Calculated properties

Task: estimate the DFT (r2SCAN) result for a Ga atom (bonded to 4 O; 3.74 Å from the defect) at an O vacancy (charge 0; the missing O was bonded to 3 In and 1 Zn; nearest metals In at 1.7 Å, Zn at 1.7 Å, In at 2.3 Å, In at 2.6 Å and Ga at 3.6 Å) in amorphous InGaZnO4 (remark: such values missed their lab check; a learned potential made the glass; the sign means little, as η is near 1).
Answer: quadrupole coupling C_Q of ⁷¹Ga 9.2 MHz and field-gradient asymmetry η 0.97